Simulation summary

DD-RSH-CAM with spin-orbit coupling run on LiGaSe2 (I-42d) finished: theoretical Eg^dir − Eg (DD-RSH-CAM) = 0.00 eV
DD-RSH-CAM with spin-orbit coupling run on tetragonal Ga₂SiS (P4̄m2, No. 115) finished: theoretical Eg^dir − Eg (DD-RSH-CAM) = 0.03 eV